At the HSE06+D3(BJ) level, calcium thioaluminate (CaAl2S4) [R-3m, no. 166] shows a lowest zone-center optical phonon frequency (negative if imaginary) of 59.57 cm⁻¹. At the HSE06 hybrid DFT level, RbAgInF6 [C2, no. 5] shows a lowest zone-center optical phonon frequency (negative if imaginary) of 63.65 cm⁻¹. According to r2SCAN meta-GGA, MoNiAl2 [Fm-3m, no. 225] has a lowest zone-center optical phonon frequency (negative if imaginary) of 190.3 cm⁻¹, a λ of 1.081 and an electron mean free path at room temperature of 2.153 nm. According to DFT (PBEsol), TaCoGe [P4/nmm, no. 129] (-0.75% [001] uniaxial strain) has a lowest zone-center optical phonon frequency (negative if imaginary) of 94.11 cm⁻¹.